DFT results

Compound	Case	Method	Remark	Slab energy in excess of the bulk crystal and free HF at 0 K, divided by the total area of both surfaces [J m⁻²]	Formation energy relative to monoclinic P21/c bulk and gas-phase HF at 0 K [meV per cation]
slab model of the orthorhombic Pca21 HfO₂ (001) surface (free-standing, 6 cation layers)	polar direction [001], HF taken up on top and bottom (1 each per 26 Å² cell), faces identified by the polarization of the freshly cut slab	one-shot HSE06 on r2SCAN+rVV10 orbitals and geometries	not checked against measurements; the film left that phase as it relaxed, and what it became depends on the search	0.010	74.6